When Ba2LuO3(O2) [P4/mmm] is calculated with r²SCAN, the ΔH_f is -2.43 eV per atom.

We ran r²SCAN on ZnAl2Si2 [P3] and found that its ΔH_f is 0.07 eV per atom.

When Ag2Se [P4/nmm] is calculated with HSE, the ΔH_f is -0.18 eV per atom. When Ag2Se (α, P212121) is measured, the formation enthalpy is -38.7 kJ/mol (298 K, from 1045-1166 K vapour pressures, torsion Knudsen).

We ran r²SCAN+rVV10 on WMoO5 [P-1] and found that its ΔH_f is -2.25 eV per atom.

We ran r²SCAN+U on Mg11Mn7Fe2GaRhTiGe7O40 [R3m] and found that its ΔH_f is -2.36 eV per atom.

When ZrNbFe2Ru2Sn2 [P-4m2] is calculated with r²SCAN+rVV10, the ΔH_f is -0.28 eV per atom.

When AlSnAsO4 [P21/c] is calculated with r²SCAN+rVV10, the ΔH_f is -2.01 eV per atom.

When Be3As4Se [P-4m2] is calculated with r²SCAN, the ΔH_f is -0.38 eV per atom.

We ran r²SCAN+rVV10 on LaNi2Au3Sb4 [Pm] and found that its ΔH_f is -0.32 eV per atom.

We ran r²SCAN on LaTiVO6 [P-1] and found that its ΔH_f is -3.25 eV per atom.

When TiMo2In [Cmc21] is calculated with r²SCAN, the ΔH_f is -0.14 eV per atom.

We ran r²SCAN on AlGe4N5 [Cmc21] and found that its ΔH_f is -0.30 eV per atom.

We ran r²SCAN on ScFeSi [P-62m] and found that its ΔH_f is -0.59 eV per atom.

We ran r²SCAN on Fe3Pt8Al [C2/m] and found that its ΔH_f is -0.44 eV per atom.

We ran r²SCAN on Mn9Ga5Al2 [P4/mmm] and found that its ΔH_f is -0.23 eV per atom.

When Nb2Rh2B3 [Cm] is calculated with r²SCAN, the ΔH_f is -0.66 eV per atom.

We ran r²SCAN+rVV10 on MgCdTeSe [R3m] and found that its ΔH_f is -0.92 eV per atom.

When Nb3Mn2C [P4132] is calculated with r²SCAN, the ΔH_f is -0.20 eV per atom.

When Sr3TaO5 [P3] is calculated with r²SCAN, the ΔH_f is -3.05 eV per atom.

When Ru2Cu4Si [R-3m] is calculated with r²SCAN, the ΔH_f is 0.01 eV per atom.

We ran r²SCAN on CoGaAl [F-43m] and found that its ΔH_f is -0.14 eV per atom.

We ran r²SCAN on ScTiCo6 [Fm-3m] and found that its ΔH_f is -0.08 eV per atom.

We ran r²SCAN on Nb4Si3 [C2/c] and found that its ΔH_f is -0.67 eV per atom.

When Ti3Mn3GeSi2 [P-62m] is calculated with GGA-PBEsol, the ΔH_f is -0.64 eV per atom.